DFT results

ωB97M-V/C-PCM//B3LYP-D4 gives the aqueous oxidation of the Si-Si bond of SiH2-SiH2 in the ring SiH2(SiH2)4 (a cluster model of amorphous silicon) by peracetic acid (reactants plus 3 explicit H2O, etchant conc. 1 M, multistep oxidative route) (remark: this method missed its lab check; the change with temperature is unreliable) a log10 of the Eyring rate constant per bond (s⁻¹) at 80 °C and 1 M etchant of -6.3.
r2SCAN+rVV10 gives the band of the skeletal bend at CH bonded to two C (mixed with the bend of CH bonded to two C; the higher in wavenumber of 2 such; one mode per cell) at the reacting site after the step RuCp2 → Ru(C5H5)* + C5H5* on pristine Al(111) slab (A_cell = 1.1 nm²) (remark: not checked against measurements; the product may have lower forms) an IR intensity per cell from the dynamic dipole normal to the surface of 1.5 km/mol.
r2SCAN gives an H on metal at an O vacancy holding two H (charge 0) in amorphous multicomponent oxide with In, Ga and Zn cations in a mole ratio of 1:3:6 (remark: such values missed their lab check, which had only other elements; a learned potential made the glass; some sites include a lasting rearrangement of the glass) a magnitude of the ²H quadrupole coupling constant C_Q (e²qQ/h), mean of 4 sites bonded to 2 Zn of 0.059 MHz.
LDA on r2SCAN+rVV10 geometries gives a shorted capacitor of wurtzite Al0.67Sc0.33N (0001) on Al(111) and under Ru(0001) (8 cation planes thick, ordered alloy with zigzag chains of the rarer cation, fcc Al and hcp Ru strained to fit the film, abrupt single-domain model) (remark: not checked against measurements; an electrode reconstructed; such voltages were far off in lab checks, mostly with the wrong sign) an internal bias voltage at zero displacement field (top minus bottom electron barrier height) of 0.50 V.